Calculated properties

| Compound | Case | Functional | Remark | Fermi level above the amorphous HfO2 VBM at which charge states 0 and -2 have equal formation energy [eV] |
|---|---|---|---|---|
| interstitial O near the interface of amorphous HfO2 on amorphous SiO2 | 3.4 Å into the amorphous HfO2 from interface 2, bonded to 2 O at charge +2, bonded to 4 Hf at charge -2 | r2SCAN | one site in one model; includes a wider rearrangement of the stack; the defect moves or rebonds away from this site; the same calculation in HSE06 missed its lab check | 1.31 |